Calculated properties

r2SCAN predicts that the silver copper antimonide AgCu₂Sb (space group #156) has a density of electronic states g(E) within roughly 0.4 eV on either side of the Fermi level of 0.357 states/eV per atom.